Simulation summary

When Hf3Mn2Ir in P4/mmm, no. 123 is calculated with r2SCAN, the calculated band gap is 0.0 eV.

When CaSnSeS in Pmm2, no. 25 is calculated with HSE06, the calculated band gap is 0.2 eV.

When PdSnS in P2_13, no. 198 is calculated with HSE06, the calculated band gap is 0.3 eV.

We ran r2SCAN on Fr2(O2)F6 in P1 and found that its calculated band gap is 1.9 eV.

We ran HSE06 on RbCdSb in P4/nmm, no. 129 and found that its calculated band gap is 0.1 eV.

We ran HSE06 on TlV3O8 in P2_1/m, no. 11 and found that its calculated band gap is 2.9 eV.

We ran HSE06 on Nb2O2(SO4)3 in Pna2_1, no. 33 and found that its calculated band gap is 4.8 eV.

We ran GW (G0W0 from r2SCAN) on CsYZnSe3 in Cmcm, no. 63 and found that its calculated band gap is 3.8 eV. In the lab, it shows a band gap of 2.41 eV (orthorhombic, single crystal, (010) face).

We ran HSE06 on K6Si2O7 in P2_1/c, no. 14 and found that its calculated band gap is 5.2 eV.

We ran HSE06 on SrCaO2 in P4/mmm, no. 123 and found that its calculated band gap is 4.9 eV.

We ran r2SCAN on La4O4(PO4)Cl in Pmn2_1, no. 31 and found that its calculated band gap is 4.9 eV.

When SrGeIrO6 in P-31c, no. 163 is calculated with HSE06, the calculated band gap is 1.7 eV.

We ran HSE06 on LuTiO3Br in C2/m and found that its calculated band gap is 4.2 eV.

When Fr3Ru2O8 in R-3m is calculated with HSE06, the calculated band gap is 0.0 eV.

When Ac2AsH2I in P-3m1 is calculated with HSE06, the calculated band gap is 2.2 eV.

When BeAl2SiN4 in I-42m, no. 121 is calculated with GW (G0W0 from r2SCAN), the calculated band gap is 5.5 eV.